Calculated properties

When ScMn2 [Cmcm] is calculated with r2SCAN, with independent particles, the extinction coefficient k of the film at 193 nm is 1.77, the optical constant n of the film at a wavelength of 193 nm is 1.01 and the thickness needed to block 193 nm light to OD 3 is 64 nm. We ran r2SCAN, with independent particles on Y2Sc3Rh2 [C2/c] and found that its extinction coefficient k of the film at 193 nm is 1.81, its optical constant n of the film at a wavelength of 193 nm is 1.13 and its thickness needed to block 193 nm light to OD 3 is 62 nm. We ran r2SCAN, with independent particles on strontium subnitride [R-3m, no. 166] and found that its extinction coefficient k of the film at 193 nm is 0.77 and its optical constant n of the film at a wavelength of 193 nm is 1.41. When BaCdBi2 [I4/mmm, no. 139] is calculated with r2SCAN+rVV10, with independent particles, the extinction coefficient k of the film at 193 nm is 1.82 and the optical constant n of the film at a wavelength of 193 nm is 0.84. We ran r2SCAN, with independent particles on Nd2Co2Al [Immm, no. 71] and found that its extinction coefficient k of the film at 193 nm is 1.73 and its optical constant n of the film at a wavelength of 193 nm is 1.19. We ran r2SCAN, with independent particles on Cu2Ni3Se8 [C2/m, no. 12] and found that its extinction coefficient k of the film at 193 nm is 1.19 and its optical constant n of the film at a wavelength of 193 nm is 1.94. When Y6GaSi2 [P-62m, no. 189] is calculated with r2SCAN, with independent particles, the extinction coefficient k of the film at 193 nm is 1.97 and the optical constant n of the film at a wavelength of 193 nm is 1.50. When CaPdIn2 [Cmcm, no. 63] is calculated with r2SCAN+rVV10, with independent particles, the extinction coefficient k of the film at 193 nm is 1.73, the optical constant n of the film at a wavelength of 193 nm is 1.16 and the thickness needed to block 193 nm light to OD 3 is 64 nm. When Fe3NiH [Pm-3m] is calculated with r2SCAN, with independent particles, the extinction coefficient k of the film at 193 nm is 1.31 and the optical constant n of the film at a wavelength of 193 nm is 1.23.